Calculated properties

crystal & system & functional & remark & result \\
\hline
SrNbO₃(001)/wz-GaN(0001)/SrNbO₃(001) heterostructure in short circuit with SrO electrode termination at both interfaces & ferroelectric thickness 8 cation layers, mismatch strain applied to the cubic perovskite SrNbO₃, abrupt junctions, one domain & PBEsol with a finer k-mesh on r2SCAN+rVV10 geometries & the same calculation in HSE06 missed its lab check; an electrode reconstructed; carriers spilled into the film in r2SCAN+rVV10, so barriers and fields reflect a pinned band edge, not the interface; in GaN, electron barriers came out too high and hole barriers too low & Φn (P pointing away from the interface) 1.91 eV; electron SBH at the interface on the head side of the polarization vector -0.63 eV; hole Schottky barrier height with polarization pointing away from the interface -0.02 eV; EF − EV at the interface that the polarisation points towards 2.53 eV \\
SrVO₃(001)/wz-GaN(0001)/SrVO₃(001) heterostructure in short circuit with VO₂ electrode termination at both interfaces & ferroelectric thickness 8 cation layers, mismatch strain applied to the cubic perovskite SrVO₃, abrupt junctions, one domain & spin-polarized r2SCAN+rVV10 on geometries relaxed without spin & the same calculation in HSE06 missed its lab check; an electrode reconstructed; sensitive to spin; a band edge is near the Fermi level in r2SCAN+rVV10, so carriers may spill into the film; in GaN, electron barriers came out too high and hole barriers too low & Φn (P pointing away from the interface) 1.72 eV; electron SBH at the interface on the head side of the polarization vector -0.27 eV; hole Schottky barrier height with polarization pointing away from the interface 0.61 eV; EF − EV at the interface that the polarisation points towards 2.61 eV \\
short-circuited metal-insulator-metal stack (metal: Mo(110), insulator: wurtzite Al₀.₆₇Sc₀.₃₃N(0001)) & 8 cation planes thick, ordered alloy with zigzag chains of the rarer cation, bcc Mo strained to fit the film, single domain, with Mg in place of all the outermost cations at its top interface, polarized toward the top interface & RPBE on r2SCAN+rVV10 geometries & the same calculation in HSE06 missed its lab check; an interface reacted & Φn (P pointing away from the interface) 0.68 eV; electron SBH at the interface on the head side of the polarization vector 0.89 eV; hole Schottky barrier height with polarization pointing away from the interface 2.16 eV; EF − EV at the interface that the polarisation points towards 1.95 eV \\
a shorted capacitor of polar (Pca21) Hf0.5Zr0.5O2 (001) between Si-ended CoSi2(001) electrodes & 8 cation planes thick, ordered alloy, fluorite-type CoSi2 strained to fit the film, abrupt single-domain model, polarization counted from cubic fluorite, with 1/2 F added for each outermost cation at its top interface, polarized away from the top interface & PBEsol with a finer k-mesh on r2SCAN+rVV10 geometries & the same calculation in HSE06 missed its lab check; the electrode is strained by up to 5.1%; an electrode reconstructed & Φn (P pointing away from the interface) 1.28 eV; electron SBH at the interface on the head side of the polarization vector 1.33 eV; hole Schottky barrier height with polarization pointing away from the interface 2.74 eV; EF − EV at the interface that the polarisation points towards 2.68 eV \\
a shorted capacitor of wurtzite AlN (0001) between Ru(0001) electrodes & 8 cation planes thick, hcp Ru strained to fit the film, abrupt single-domain model, with 1 N added for each outermost cation at its top interface, polarized toward the top interface & PBEsol on r2SCAN+rVV10 geometries & the same calculation in HSE06 missed its lab check & Φn (P pointing away from the interface) 2.60 eV; electron SBH at the interface on the head side of the polarization vector 2.71 eV; hole Schottky barrier height with polarization pointing away from the interface 1.62 eV; EF − EV at the interface that the polarisation points towards 1.51 eV \\
zero-bias MIM junction of FE ZrO₂(111) (Pca2_1) with Ru(0001) on both sides & 6 cation planes thick, hcp Ru strained to fit the film, abrupt single-domain model, polarization counted from cubic fluorite, with 1/2 O added and 1/2 H added for each outermost cation at its top interface, polarized away from the top interface & PBEsol with a finer k-mesh on r2SCAN+rVV10 geometries & the same calculation in HSE06 missed its lab check & Φn (P pointing away from the interface) 1.67 eV; electron SBH at the interface on the head side of the polarization vector 1.62 eV; hole Schottky barrier height with polarization pointing away from the interface 2.15 eV; EF − EV at the interface that the polarisation points towards 2.20 eV \\
short-circuited WN/wz-Zn₀.₆₇Mg₀.₃₃O/WN heterostructure (W-terminated electrodes, all layers (0001)-oriented) & film of 8 cation planes, ordered alloy, rarer cation arranged in zigzag chains, WN in the NiAs structure strained in-plane to the film, one polarization domain & PBEsol with a finer k-mesh on r2SCAN+rVV10 geometries & the same calculation in HSE06 missed its lab check; an interface reacted; carriers spilled into the film in r2SCAN+rVV10, so barriers and fields reflect a pinned band edge, not the interface & Φn (P pointing away from the interface) -0.68 eV; electron SBH at the interface on the head side of the polarization vector -0.87 eV; hole Schottky barrier height with polarization pointing away from the interface 2.29 eV; EF − EV at the interface that the polarisation points towards 2.49 eV \\
shorted parallel-plate capacitor made of (0001)-oriented WZ AlN and (111)-oriented, titanium-terminated TiN electrodes & 8 cation planes thick, rock-salt TiN strained to fit the film, abrupt single-domain model, with 1 N added for each outermost cation at its top interface, polarized toward the top interface & RPBE on r2SCAN+rVV10 geometries & the same calculation in HSE06 missed its lab check & Φn (P pointing away from the interface) 1.90 eV; electron SBH at the interface on the head side of the polarization vector 2.75 eV; hole Schottky barrier height with polarization pointing away from the interface 2.46 eV; EF − EV at the interface that the polarisation points towards 1.61 eV \\
short-circuited TiN(111)/Pca2_1-ZrO₂(001)/TiN(111) heterostructure with each electrode terminated by its Ti plane & 8 cation planes thick, rock-salt TiN strained to fit the film, abrupt single-domain model, polarization counted from cubic fluorite, with 1/2 O added for each outermost cation at its top interface, polarized toward the top interface & r2SCAN+rVV10 & the same calculation in HSE06 missed its lab check & Φn (P pointing away from the interface) 0.90 eV; electron SBH at the interface on the head side of the polarization vector 0.37 eV; hole Schottky barrier height with polarization pointing away from the interface 3.51 eV; EF − EV at the interface that the polarisation points towards 4.04 eV \\
short-circuited capacitor of tetragonal P4mm BaTiO₃ (001) between a SrO-terminated SrRuO₃(001) bottom electrode and an Al(001) top electrode & film of 17 cation planes, TiO₂-terminated on both sides, cubic SrRuO₃ perovskite and fcc aluminum adopting the film's in-plane lattice, abrupt single-domain model, polarized away from the top interface by spontaneous reversal from the opposite polarity & HSE06 band edges on the r2SCAN+rVV10 line-up & this method missed its lab check; an electrode reconstructed; carriers spilled into the film in r2SCAN+rVV10, so barriers and fields reflect a pinned band edge, not the interface & Φn (P pointing away from the interface) 0.07 eV; electron SBH at the interface on the head side of the polarization vector 0.50 eV; hole Schottky barrier height with polarization pointing away from the interface 3.27 eV; EF − EV at the interface that the polarisation points towards 2.84 eV \\
BaTiO₃(001) thin-film capacitor (polar tetragonal P4mm phase) with VN(001) electrodes at zero bias (short circuit) & 16 cation planes thick, ending in TiO2 below and BaO above, rock-salt VN strained to fit the film, abrupt single-domain model, polarized away from the top interface & RPBE on r2SCAN+rVV10 geometries & the same calculation in HSE06 missed its lab check; carriers spilled into the film in r2SCAN+rVV10, so barriers and fields reflect a pinned band edge, not the interface & Φn (P pointing away from the interface) -0.41 eV; electron SBH at the interface on the head side of the polarization vector -0.09 eV; hole Schottky barrier height with polarization pointing away from the interface 2.33 eV; EF − EV at the interface that the polarisation points towards 2.01 eV \\
zero-bias MIM junction of FE Hf₀.₅Zr₀.₅O₂(111) (Pca2_1) with Ru(0001) on both sides & 6 cation planes thick, ordered alloy, hcp Ru strained to fit the film, abrupt single-domain model, polarization counted from cubic fluorite, with In in place of all the outermost cations and 1/2 O removed for each outermost cation at its top interface, polarized away from the top interface & PBEsol on r2SCAN+rVV10 geometries & the same calculation in HSE06 missed its lab check & Φn (P pointing away from the interface) 2.38 eV; electron SBH at the interface on the head side of the polarization vector 1.73 eV; hole Schottky barrier height with polarization pointing away from the interface 1.59 eV; EF − EV at the interface that the polarisation points towards 2.24 eV \\
short-circuited IrO₂(100)/Pca2_1-Hf₀.₅Zr₀.₅O₂(001)/IrO₂(100) heterostructure with each electrode terminated by its O plane & 8 cation planes thick, ordered alloy, rutile IrO2 strained to fit the film, abrupt single-domain model, polarization counted from cubic fluorite, with 1/2 O removed and 1/2 F added for each outermost cation at its top interface, polarized toward the top interface & TASK on r2SCAN+rVV10 geometries & the same calculation in HSE06 missed its lab check; an electrode reconstructed; the film became distorted at an interface & Φn (P pointing away from the interface) 4.28 eV; electron SBH at the interface on the head side of the polarization vector 2.37 eV; hole Schottky barrier height with polarization pointing away from the interface 1.06 eV; EF − EV at the interface that the polarisation points towards 2.97 eV \\
zero-bias MIM junction of FE Hf₀.₅Zr₀.₅O₂(001) (Pca2_1) with Mo(110) on both sides & 8 cation planes thick, ordered alloy, bcc Mo strained to fit the film, abrupt single-domain model, polarization counted from cubic fluorite, with V in place of all the outermost cations and 1/2 O added for each outermost cation at its top interface, polarized toward the top interface & PBEsol on r2SCAN+rVV10 geometries & the same calculation in HSE06 missed its lab check; sensitive to spin & Φn (P pointing away from the interface) 1.42 eV; electron SBH at the interface on the head side of the polarization vector 1.99 eV; hole Schottky barrier height with polarization pointing away from the interface 2.64 eV; EF − EV at the interface that the polarisation points towards 2.06 eV \\
LaNiO₃(001)/wz-GaN(0001)/LaNiO₃(001) heterostructure in short circuit with LaO electrode termination at both interfaces & thickness 8 cation planes, cubic perovskite LaNiO₃ lattice-matched to the film, single-domain & PBEsol with a finer k-mesh on r2SCAN+rVV10 geometries & the same calculation in HSE06 missed its lab check; an electrode reconstructed; an interface reacted; in GaN, electron barriers came out too high and hole barriers too low & Φn (P pointing away from the interface) 1.23 eV; electron SBH at the interface on the head side of the polarization vector 0.34 eV; hole Schottky barrier height with polarization pointing away from the interface 0.69 eV; EF − EV at the interface that the polarisation points towards 1.59 eV \\
zero-bias MIM junction of FE Hf₀.₅Zr₀.₅O₂(001) (Pca2_1) with W(110) on both sides & 8 cation planes thick, ordered alloy, bcc W strained to fit the film, abrupt single-domain model, polarization counted from cubic fluorite, with Sr in place of all the outermost cations and 1 O removed for each outermost cation at its top interface, polarized toward the top interface & HSE06 band edges on the r2SCAN+rVV10 line-up & this method missed its lab check; the film became distorted at an interface & Φn (P pointing away from the interface) 2.32 eV; electron SBH at the interface on the head side of the polarization vector 2.97 eV; hole Schottky barrier height with polarization pointing away from the interface 3.49 eV; EF − EV at the interface that the polarisation points towards 2.84 eV \\
MFM capacitor of tetragonal (P4mm) PbZr₀.₅Ti₀.₅O₃ (001) with its Rh-terminated RhAl(001) top and bottom electrodes shorted & 16 cation planes thick, ending in (Zr,Ti)O2 below and PbO above, ordered alloy, CsCl-type RhAl strained to fit the film, abrupt single-domain model, polarized away from the top interface & PBEsol on r2SCAN+rVV10 geometries & the same calculation in HSE06 missed its lab check; the electrode is strained by up to 5.2%; a band edge is near the Fermi level in r2SCAN+rVV10, so carriers may spill into the film & Φn (P pointing away from the interface) 1.38 eV; electron SBH at the interface on the head side of the polarization vector -0.12 eV; hole Schottky barrier height with polarization pointing away from the interface 1.04 eV; EF − EV at the interface that the polarisation points towards 2.53 eV \\
a shorted capacitor of polar (Pca21) Hf0.5Zr0.5O2 (001) between Ti-ended TiN(111) electrodes & 8 cation planes thick, ordered alloy, rock-salt TiN strained to fit the film, abrupt single-domain model, polarization counted from cubic fluorite, with 1/2 O removed for each outermost cation at its top interface, polarized away from the top interface & spin-polarized r2SCAN+rVV10 on geometries relaxed without spin & the same calculation in HSE06 missed its lab check; the film became distorted at an interface & electron SBH at the interface on the head side of the polarization vector 0.40 eV \\
short-circuited RuO₂(100)/Pca2_1-Hf₀.₅Zr₀.₅O₂(001)/RuO₂(100) heterostructure with each electrode terminated by its O plane & 8 cation planes thick, ordered alloy, rutile RuO2 strained to fit the film, abrupt single-domain model, polarization counted from cubic fluorite, with 1/2 H added for each outermost cation at its top interface, polarized away from the top interface & LDA on r2SCAN+rVV10 geometries & the same calculation in HSE06 missed its lab check; sensitive to spin & Φn (P pointing away from the interface) 2.61 eV; electron SBH at the interface on the head side of the polarization vector 1.60 eV; hole Schottky barrier height with polarization pointing away from the interface 1.36 eV; EF − EV at the interface that the polarisation points towards 2.36 eV \\
(0001)-oriented wurtzite Al₀.₆₇Sc₀.₃₃N between short-circuited (001)-oriented VN electrodes & thickness = 8 cation planes, lower-concentration cation in ordered zigzag chains, misfit strain applied to the rock-salt VN electrodes, abrupt interfaces and a single domain assumed & RPBE on r2SCAN+rVV10 geometries & the same calculation in HSE06 missed its lab check; sensitive to spin & Φn (P pointing away from the interface) 1.27 eV; electron SBH at the interface on the head side of the polarization vector 0.56 eV; hole Schottky barrier height with polarization pointing away from the interface 1.41 eV; EF − EV at the interface that the polarisation points towards 2.12 eV \\
zero-bias MIM junction of FE HfO₂(111) (Pca2_1) with Ru(0001) on both sides & 6 cation planes thick, hcp Ru strained to fit the film, abrupt single-domain model, polarization counted from cubic fluorite, with 1/2 O removed and 1/2 F added for each outermost cation at its top interface, polarized away from the top interface & r2SCAN+rVV10 & the same calculation in HSE06 missed its lab check & Φn (P pointing away from the interface) 1.87 eV; electron SBH at the interface on the head side of the polarization vector 2.35 eV; hole Schottky barrier height with polarization pointing away from the interface 3.09 eV; EF − EV at the interface that the polarisation points towards 2.61 eV \\
a shorted capacitor of wurtzite Al0.75Y0.25N (0001) between C-ended TaC(111) electrodes & 8 cation planes thick, ordered alloy with zigzag chains of the rarer cation, rock-salt TaC strained to fit the film, abrupt single-domain model & HSE06 band edges on the r2SCAN+rVV10 line-up & this method missed its lab check; the electrode is strained by up to 6.2% & Φn (P pointing away from the interface) 1.28 eV; electron SBH at the interface on the head side of the polarization vector 2.21 eV; hole Schottky barrier height with polarization pointing away from the interface 2.75 eV; EF − EV at the interface that the polarisation points towards 1.82 eV \\
shorted parallel-plate capacitor made of (0001)-oriented WZ ZnO and (111)-oriented, nitrogen-terminated TiN electrodes & single-domain model, film thickness of 8 cation planes, TiN (rock salt) epitaxially strained to the film & LDA on r2SCAN+rVV10 geometries & the same calculation in HSE06 missed its lab check; an electrode reconstructed; an interface reacted; a band edge may be pinned at the Fermi level & Φn (P pointing away from the interface) 0.38 eV; electron SBH at the interface on the head side of the polarization vector 0.06 eV; hole Schottky barrier height with polarization pointing away from the interface 0.38 eV; EF − EV at the interface that the polarisation points towards 0.70 eV \\
shorted parallel-plate capacitor made of (0001)-oriented WZ Al₀.₈₆B₀.₁₄N and (111)-oriented, silicon-terminated NiSi₂ electrodes & 8-cation-plane film, zigzag-chain ordered alloy, fluorite NiSi₂ electrodes strained in-plane to match the film, sharp interfaces, single domain & r2SCAN+rVV10 & the same calculation in HSE06 missed its lab check; the electrode is strained by up to 5.8%; an electrode reconstructed & Φn (P pointing away from the interface) 2.11 eV; electron SBH at the interface on the head side of the polarization vector 2.82 eV; hole Schottky barrier height with polarization pointing away from the interface 3.07 eV; EF − EV at the interface that the polarisation points towards 2.37 eV \\
a shorted capacitor of polar (Pca21) Hf0.5Zr0.5O2 (001) between NiO2-ended LaNiO3(001) electrodes & 8 cation planes thick, ordered alloy, cubic perovskite LaNiO3 strained to fit the film, abrupt single-domain model, polarization counted from cubic fluorite & r2SCAN+rVV10 & the same calculation in HSE06 missed its lab check; the electrode is strained by up to 6.2%; an electrode reconstructed; a band edge is near the Fermi level in r2SCAN+rVV10, so carriers may spill into the film & Φn (P pointing away from the interface) 4.52 eV; electron SBH at the interface on the head side of the polarization vector 4.34 eV; hole Schottky barrier height with polarization pointing away from the interface 0.09 eV; EF − EV at the interface that the polarisation points towards 0.27 eV \\
a shorted capacitor of wurtzite Al0.67Sc0.33N (0001) on Pt(111) and under Pd(111) & 8 cation planes thick, ordered alloy with zigzag chains of the rarer cation, fcc Pt and fcc Pd strained to fit the film, abrupt single-domain model, polarized toward the top interface & r2SCAN+rVV10 & the same calculation in HSE06 missed its lab check & Φn (P pointing away from the interface) 1.82 eV; electron SBH at the interface on the head side of the polarization vector 1.80 eV; hole Schottky barrier height with polarization pointing away from the interface 1.45 eV; EF − EV at the interface that the polarisation points towards 1.47 eV \\
ferroelectric t-PbTiO₃(001) (P4mm) between (001)-oriented iron plates with no voltage across them & thickness 17 cation planes, terminated by PbO, body-centered cubic iron strained to match the ferroelectric, abrupt junctions, single-domain state & LDA on r2SCAN+rVV10 geometries & the same calculation in HSE06 missed its lab check; carriers spilled into the film in r2SCAN+rVV10, so barriers and fields reflect a pinned band edge, not the interface; electrons in the film probably pin an interface's barrier & Φn (P pointing away from the interface) 0.47 eV; electron SBH at the interface on the head side of the polarization vector -0.09 eV; hole Schottky barrier height with polarization pointing away from the interface 1.14 eV; EF − EV at the interface that the polarisation points towards 1.70 eV \\
short-circuited metal-insulator-metal stack (metal: Pt(111), insulator: wurtzite AlN(0001)) & 8 cation planes thick, fcc Pt strained to fit the film, abrupt single-domain model, with 1/3 N removed and 1/3 O added for each outermost cation at its top interface, polarized away from the top interface & RPBE on r2SCAN+rVV10 geometries & the same calculation in HSE06 missed its lab check; an electrode reconstructed & Φn (P pointing away from the interface) 2.94 eV; electron SBH at the interface on the head side of the polarization vector 3.05 eV; hole Schottky barrier height with polarization pointing away from the interface 1.40 eV; EF − EV at the interface that the polarisation points towards 1.29 eV \\
MFM capacitor of tetragonal (P4mm) PbTiO₃ (001) with its Co-terminated CoAl(001) top and bottom electrodes shorted & 16 cation planes thick, ending in TiO₂ below and PbO above, CsCl-type CoAl strained to fit the film, abrupt single-domain model, polarized toward the top interface & r2SCAN+rVV10 & the same calculation in HSE06 missed its lab check; carriers spilled into the film in r2SCAN+rVV10, so barriers and fields reflect a pinned band edge, not the interface & Φn (P pointing away from the interface) 0.87 eV; electron SBH at the interface on the head side of the polarization vector -0.20 eV; hole Schottky barrier height with polarization pointing away from the interface 1.12 eV; EF − EV at the interface that the polarisation points towards 2.20 eV \\
short-circuited capacitor of tetragonal P4mm BaTiO₃ (001) between a SrO-terminated SrRuO₃(001) bottom electrode and a Pd(001) top electrode & film of 17 cation planes, TiO₂-terminated on both sides, cubic SrRuO₃ perovskite and fcc palladium adopting the film's in-plane lattice, abrupt single-domain model, polarized away from the top interface by spontaneous reversal from the opposite polarity & PBEsol on r2SCAN+rVV10 geometries & the same calculation in HSE06 missed its lab check; sensitive to spin; a band edge is near the Fermi level in r2SCAN+rVV10, so carriers may spill into the film & Φn (P pointing away from the interface) 0.37 eV; electron SBH at the interface on the head side of the polarization vector 0.03 eV; hole Schottky barrier height with polarization pointing away from the interface 1.45 eV; EF − EV at the interface that the polarisation points towards 1.79 eV \\
a shorted capacitor of monoclinic (P21/c) ZrO2 (001) between O-ended RuO2(100) electrodes & 8 cation planes thick, clamped to the polar phase's lattice, twofold axis a along the polar phase's long axis, rutile RuO2 strained to fit the film, abrupt single-domain model & HSE06 band edges on the r2SCAN+rVV10 line-up & this method missed its lab check; an electrode reconstructed & (φn,top + φn,bottom)/2 2.96 eV; hole Schottky barrier φp (top and bottom interface average) 2.33 eV \\
shorted parallel-plate capacitor made of (0001)-oriented WZ Al₀.₈₆B₀.₁₄N and (111)-oriented, niobium-terminated NbN electrodes & 8 cation monolayers, zigzag-chain minority-cation order, rs-NbN epitaxially strained to the film, single-domain state & PBEsol on r2SCAN+rVV10 geometries & the same calculation in HSE06 missed its lab check; an electrode reconstructed; an interface reacted & Φn (P pointing away from the interface) 1.68 eV; electron SBH at the interface on the head side of the polarization vector 2.07 eV; hole Schottky barrier height with polarization pointing away from the interface 2.76 eV; EF − EV at the interface that the polarisation points towards 2.36 eV \\